{"formula": "Ti", "sg": "P6/mmm, no. 191", "case": "(10-11) facet, film 20.5 angstroms in thickness", "xc": "SG4", "WF [eV]": 3.9, "lab value": "Ti (P63/mmc): work function = 4.17 eV (photoelectric)"}